[PET-MAD-S 1.6 (machine-learned potential)] MoTa in P4/mmm, #123, 3 + 3 superlattice: volume per atom = 16.8 Å^3/atom
[PET-OMat-S (machine-learned potential)] Pd2GeSi in Pmn21, #31: volume per atom = 15.8 Å^3/atom
[MACE-MPA-0 (machine-learned potential)] NbTaCN in Pmm2, #25, 2 + 2 superlattice: volume per atom = 11.3 Å^3/atom
[MACE-MPA-0 (machine-learned potential)] LuYO3 in P3m1, #156, 3 + 3 superlattice: volume per atom = 13.3 Å^3/atom